DFT results

PET-OMat-S (machine-learned potential) gives HfWSi [Ima2] an energy of formation of -0.40 eV per atom.
MACE-MPA-0 (machine-learned potential) predicts that MgCd2ZnO4 [Pm] has an energy of formation of -1.65 eV per atom.
SevenNet-l3i5 (machine-learned potential) gives AgCuCdSiTe4 [I-4] an energy of formation of -0.20 eV per atom.
GGA-PBEsol predicts that K2CaCdBiSb [I212121] has an energy of formation of -0.60 eV per atom.
GGA-PBEsol gives PoAlGaSe4 [I-4] an energy of formation of -0.53 eV per atom.
optPBE-vdW predicts that InGa6As7 [R3m] (remark: doubtful: it includes the strain energy of another functional's geometry) has an energy of formation of -0.30 eV per atom.
HSE predicts that BaMoRuAs2 [I-4m2] (remark: doubtful: it includes the strain energy of another functional's geometry) has an energy of formation of -0.59 eV per atom.
PET-OMat-S+D3(BJ) (machine-learned potential) predicts that BeZn2Te3 [Cmc21] has an energy of formation of -0.36 eV per atom.
r²SCAN predicts that Sr2MgAs2 [Cmc21] has an energy of formation of -1.28 eV per atom.
HSE predicts that CaAg2Se2 [I4/mmm] has an energy of formation of -0.84 eV per atom.
MACE-MPA-0 (machine-learned potential) gives GaAl3N4 [C2/m] an energy of formation of -0.93 eV per atom.
PET-OMAD-S (machine-learned potential) predicts that Zr2PtPdAl2 [P-6m2] has an energy of formation of -0.86 eV per atom.
r²SCAN gives Ga5BP6 [Pmm2] an energy of formation of -0.43 eV per atom.
HSE predicts that Hf3ZrSe8 [P2/m] has an energy of formation of -1.39 eV per atom.
SevenNet-l3i5 (machine-learned potential) predicts that AlB3P2As2 [P3m1] (remark: doubtful: it relaxed to a cell whose proportions differ from the given one's by over 8%) has an energy of formation of -0.18 eV per atom.
LDA gives VFeCoSn [F-43m] an energy of formation of -0.02 eV per atom.